Crystal, Space group, System, Functional, Remark, Result, measured
orthorhombic WMoIrPt, "Pmmm, orthorhombic", -, LDA, -, formation energy -0.31 eV/atom, -
trigonal Co2In3, "P-3m1, trigonal", -, PET-OMat-S (machine-learned potential), -, volume 17.9 Å³/atom, -
trigonal AlSiCN, "P3m1, trigonal", "biaxially strained by +2.4% in the (0001) plane, cell otherwise fixed", CHGNet 0.3.0+D3(BJ) (machine-learned potential), -, "energy relative to the unstrained cell 15.46 meV/atom; mean in-plane stress, positive in tension 8.992 GPa", -
MgIn3, Pm-3m, -, r2SCAN, -, phonon-limited resistivity at 300 K 8.2 μΩ cm, -
VNi, P4/nmm, -, r2SCAN, -, calculated band gap 0.00 eV, -
Au3GaBi2, I4/mmm, on the lattice of Au3SnBi2, OFR2, doubtful, density of states within about 0.2 eV of the Fermi level 0.452 states/eV per atom, -
trigonal Ti2RuAl3, "P3m1, trigonal", -, PET-OMAD-S (machine-learned potential), -, formation energy -0.19 eV/atom, -
orthorhombic TaPd2, "Immm, orthorhombic", "-2.25% strain along [001], no Poisson relaxation", r²SCAN+SOC, -, "density of states within about 0.2 eV of the Fermi level 0.548 states/eV per atom; mean Fermi velocity 5.312 10⁵ m/s; energy relative to the unstrained cell 9.470 meV/atom; uniaxial stress, positive in tension -9.073 GPa", -
orthorhombic AlNiCu, "Imma, orthorhombic", -, PET-OMat-S (machine-learned potential), -, volume 12.6 Å³/atom, -
tetragonal YIrGa5, "P4/mmm, tetragonal", -, MACE-MPA-0 (machine-learned potential), -, elastic constant C44 53.40 GPa; Poisson's ratio (Hill average) 0.259; longitudinal speed of sound in a polycrystal 4.334 km/s; transverse speed of sound in a polycrystal 2.472 km/s; elastic Debye temperature 307.7 K, -
monoclinic PbSbO2F, "P21/m, monoclinic", -, HSE06, without LO-TO splitting, highest zone-center phonon frequency 638 cm-1, -
rhombohedral B5P3AsSb, "R3m, rhombohedral", +3.6% shear deformation between [1-100] and [0001], PET-OMat-S (machine-learned potential), -, lowest optical phonon at the zone centre (negative if imaginary) 84.59 cm⁻¹, -
alpha-AgGaO2, R-3m, -, rVV10, -, calculated band gap 0.64 eV, "band gap = 2.38 eV (α, delafossite)"
cubic LiZrPtIn, "F-43m, cubic", (001)-plane biaxial strain: +2%, PBEsol, -, volume 17.2 Å³/atom, -
monoclinic Nb5VMo2, "C2, monoclinic", uniaxially strained by -1.5% along [100], PBEsol, -, lowest optical phonon at the zone centre (negative if imaginary) 156.3 cm⁻¹, -
tetragonal ordered KBaAs0.5P0.5, "P-4m2, tetragonal", -, LDA, doubtful: it includes the strain energy of another functional's geometry, energy of mixing from KBaP and KBaAs in the F-43m structure 1.309 meV/atom, -
Co3PtSi4, R3, -, PBEsol, -, lowest optical phonon at the zone centre (negative if imaginary) 118.8 cm⁻¹; resistivity from phonons at 300 K (in the basal plane) 42.79 μΩ cm; resistivity from phonons at 300 K (along c) 38.42 μΩ cm; electron-phonon coupling constant λ 0.348; electrons' mean free path at 300 K 4.463 nm, -
tetragonal AgCaAsS4, "I-4, tetragonal", -, r2SCAN, -, hole mass (harmonic mean over directions) 2.045 m_e, -
monoclinic Zr2Co2FeNi, "C2/m, monoclinic", in the unit cell of Zr2Co2NiPd, optB86b-vdW, -, density of states within about 0.2 eV of the Fermi level 1.026 states/eV per atom; spin polarisation near the Fermi level -26.63 %; largest spin moment on one atom 1.716 μB, -
Li2H4O2BrI, Pmm2, +0.5% uniaxial strain along [001], HSE06, -, calculated band gap 4.91 eV, -
trigonal Na2PdC2, "P-3m1, trigonal", uniaxially strained by -2.4% along [0001], r2SCAN, -, volume 17.6 Å³/atom, -
tetragonal RbAlTe2, "I4/mcm, tetragonal", -, PET-MAD-S 1.6 (machine-learned potential), -, volume 34.7 Å³/atom, -
monoclinic NiBi2, "C2/m, monoclinic", under 1.5 GPa, WC, -, calculated band gap 0.00 eV, -
monoclinic BaMnSO, "P21/m, monoclinic", -, PBEsol+DMFT, -, calculated band gap 2.96 eV, -
Ca3InO, Pm-3m, at 4 GPa, WC, -, density of states within about 0.2 eV of the Fermi level 0.738 states/eV per atom, -
RbKAuAs, Amm2, -, PBEsol, doubtful, mean electronic relative permittivity 7.291; long-wavelength refractive index (mean over directions) 2.700, -
trigonal Sn6SSe4Te, "P3m1, trigonal", -, PBEsol, -, bulk modulus 55 GPa, -
orthorhombic HfPd5, "Cmmm, orthorhombic", -, LDA, -, formation energy -0.66 eV/atom, -
orthorhombic NaTlSSe, "I212121, orthorhombic", -, HISS+SOC, -, calculated smallest direct gap 2.059 eV, -
monoclinic Pb3CdTe4, "C2/m, monoclinic", -, MGGAC, -, calculated band gap 0.86 eV, -
orthorhombic Cs2AgTaSe4, "Fddd, orthorhombic", "+2% strain along [010], no Poisson relaxation", PBEsol, -, "energy relative to the unstrained cell 0.862 meV/atom; uniaxial stress, positive in tension 0.398 GPa", -
trigonal Al6PAs4Sb, "P3m1, trigonal", -, PBEsol, -, volume 23.4 Å³/atom, -